Calculated properties

We ran r²SCAN+rVV10+SOC on La4Se3SAt4 in Cm (remark: doubtful: it includes the strain energy of another functional's geometry) and found that its excess enthalpy over a mechanical mixture of R-3m LaSAt and R-3m LaSeAt is 4.829 meV/atom.